First-principles data

1. am-InGaZnO$_4$, O atom (bonded to 2 In, 1 Ga and 1 Zn; 2.72 Å from the defect) at an O vacancy (charge +2; the missing O was bonded to 1 In and 3 Zn; nearest metals Zn at 2.2 Å, In at 2.2 Å, Zn at 2.4 Å, Zn at 2.5 Å and Zn at 3.3 Å): DFT-r2SCAN (remark: such values missed their lab check; a learned potential made the glass) ¹⁷O C_Q -2.95 MHz, asymmetry parameter η of the electric field gradient tensor 0.87